ruthenium (Ru) (space group P63/mmc), pair of substitutional Cu and S atoms on the Ru sublattice, 96-site supercell, 2.99 Å apart, on lattice sites 2.65 Å apart, sharing 2 host neighbours; PBEsol on rescaled r2SCAN geometries (remark: the same calculation in r2SCAN missed its lab check on indium's pairs in Cu and Ag); binding energy of the complex (positive if association is favoured): 0.387 eV